{"formula": "pristine W(100)", "case": "one impact of a neutral 25 eV He atom, normal incidence, impact parameters 1.65 and 1.80 Å to two top-layer W atoms, slab at 0 K, depth measured from the topmost host atom, positive inward", "xc": "r2SCAN molecular dynamics", "remark": "one trajectory, not a mean", "kinetic energy of the substrate at t = 12.5 fs [eV]": 0.48, "kinetic energy of the substrate at t = 13.8 fs [eV]": 1.19, "kinetic energy of the substrate at t = 21.7 fs [eV]": 2.51, "kinetic energy of the substrate at t = 28.2 fs [eV]": 2.34, "kinetic energy of the substrate at t = 32.4 fs [eV]": 2.14, "kinetic energy of the substrate at t = 38.4 fs [eV]": 1.76}
{"formula": "anti-aligned bilayer PtSe2 under interlayer sliding (initial stacking AbC AcB, final stacking AbC BaC)", "case": "+2% in-plane biaxial strain, sites labeled bottom to top, uppercase for anions and lowercase for cations", "xc": "optB86b-vdW", "remark": "not checked against measurements; sensitive to the choice of valence shells", "binding energy between the layers [meV Å⁻²]": 25.48, "sliding barrier ΔE [meV per unit cell]": 33.12, "activation energy per unit area for layer sliding [meV Å⁻²]": 2.671, "interlayer shear strength [MPa]": 618}